- delafossite CuO<sub>2</sub>Rh: rSCAN electron effective mass m* 0.56 m_e
- cristobalite-type AsBO<sub>4</sub>, at 5 GPa: vdW-DF-cx electron effective mass m* 0.78 m_e
- rocksalt FNa: GLLB-SC electron effective mass m* 0.66 m_e
- AlGaO<sub>3</sub> (space group R3m, No. 160), (0001) plane strained biaxially by -1%: r2SCAN+D3(BJ) electron effective mass m* 0.35 m_e
- cubic Na3Sb (space group Fm-3m): PBEsol electron effective mass m* 0.05 m_e
- BGaP2 (space group P-4m2): PBE electron effective mass m* 0.26 m_e
- cubic F<sub>2</sub>Sr, (110) plane strained biaxially by +0.75%: PBEsol electron effective mass m* 0.51 m_e
- ordered Sc<sub>0.5</sub>In<sub>0.5</sub>N (space group R-3m, No. 166): r2SCAN+rVV10 electron effective mass m* 0.72 m_e
- Ca<sub>4</sub>OS<sub>3</sub> (space group Pm-3m, No. 221): PBE electron effective mass m* 0.44 m_e
- 3C-SiC (space group F-43m), -1.2% biaxial strain in the (001) plane: LDA electron effective mass m* 0.29 m_e; vs expt.: unstrained SiC (zincblende, F-43m): electron mass = 0.31 m_e
- parascandolaite (F<sub>3</sub>KMg), at 6 GPa: PBE electron effective mass m* 0.52 m_e
- tetragonal AuCl<sub>3</sub>Cs perovskite (space group I4/mmm, No. 139): r2SCAN+D4 electron effective mass m* 0.18 m_e